First-principles data

According to r²SCAN, substitutional B on the Si site at the C49-TiSi₂(131)/Si(111) interface (1.3×10¹⁴ cm⁻²) (remark: another sort of site lies lower; an idealized interface; this method failed its lab check) has a site energy of the impurity at a bulk Si lattice site in C49-TiSi₂ with respect to the main interface site of 0.01 eV. At the r2SCAN with HSE06 band edges level, NbIr3 on 3C-SiC(001) (remark: this method failed its lab check) shows a Schottky barrier Φn of 0.83 eV and a Schottky barrier Φp of 1.39 eV. According to r2SCAN with HSE06 band edges, an In₃Cd electrode on SiO₂ (remark: a learned potential made the glass; doubtful) has a Schottky barrier Φp of 5.262 eV. According to r2SCAN+rVV10 with HSE06 band edges, P42/mnm MoO2(001) on I-42m Zr3GeO8(001) (remark: this method failed a lab check: a barrier's change between two metals on one substrate) has a Schottky barrier Φn of 2.32 eV and a Schottky barrier Φp of 3.40 eV. According to r²SCAN, substitutional Zn on the Al, Ga or In site at the In₀.₅Al₀.₅P/In₀.₅Ga₀.₅P(001) heterointerface (1.55×10¹⁴ cm⁻²) has an interfacial segregation energy relative to bulk In₀.₅Ga₀.₅P of 0.03 eV, an interfacial segregation energy relative to bulk In₀.₅Al₀.₅P of -0.16 eV and a partitioning energy (bulk In₀.₅Al₀.₅P minus bulk In₀.₅Ga₀.₅P) of 0.19 eV. At the HSE06 level, (101)-oriented TiSi contact on (001)-oriented silicon, with gallium substituted for silicon at the interface (1.69×10¹⁴ cm⁻²) (remark: a nearly equal site gives another shift; an idealized interface; the same calculation in r2SCAN failed its lab check) shows a dopant segregation energy (interface minus Si bulk) of -1.11 eV, an interfacial segregation energy relative to bulk TiSi of -0.70 eV, a ΔE for impurity transfer (bulk Si → bulk TiSi) of -0.41 eV and an electron barrier change due to interface doping, ΦBn(doped) − ΦBn(clean) of -0.04 eV. At the r²SCAN level, the TiRu/SiGe(110) interface shows an energy per unit interface area of 0.94 J/m2. At the r2SCAN+rVV10 level, Pnma YF3(010) on I4/mmm WSi2(101) (remark: an idealized interface; this method failed its lab check) shows an inverse interfacial capacitance density including ionic relaxation of 6.1 m²/F and a ΔEOT (relaxed ions) of 2.1 Å. At the r2SCAN+rVV10 level, B2 HoRh(100) on top of monoclinic Ag₂SiS₃(001) (remark: this method failed a lab check: work of separation) shows a work of separation of 2.08 J/m2. According to r2SCAN+rVV10, tetragonal AlInAs₂(100) [zincblende (110)] on top of tetragonal CdSnAs₂(110) has a work of separation of 1.59 J/m2, a min. cross-interface atomic distance of 2.43 Å and an interface dipole Δ of 0.11 eV. According to r2SCAN+rVV10, R-3m Y2C(0001) on I41/amd HfSiO4(100) has a smallest cross-interface atomic separation of 2.36 Å and an interface dipole Δ of 0.24 eV. At the r2SCAN with HSE06's opening level, amorphous SiO₂/largely crystalline HfO₂ with a mixed oxide layer of 75% Sn and 25% Tm (remark: a learned potential made the glass; 4f levels left out) shows a calculated VBM-to-CBM gap of the slab of 3.574 eV. At the r2SCAN+rVV10 level, hexagonal NbN(101̄0) on top of cubic TiC(100) shows a work of separation of 1.03 J/m2, a smallest cross-interface atomic separation of 1.41 Å and a contact potential of 1.07 eV. At the r2SCAN+rVV10 with HSE06 band edges level, Zn(0001) in contact with Nb₂O₅(100) shows a Schottky barrier Φn of 0.35 eV. According to r2SCAN+rVV10, hexagonal Ni₃N(101̄1) on top of trigonal Se(101̄0) (remark: this method failed a lab check: work of separation) has a work of separation of 2.82 J/m2. According to r2SCAN with HSE06 band edges, Mg on c-BN(001) (remark: this method failed its lab check) has a Schottky barrier Φn of 3.12 eV and a Schottky barrier Φp of 2.67 eV.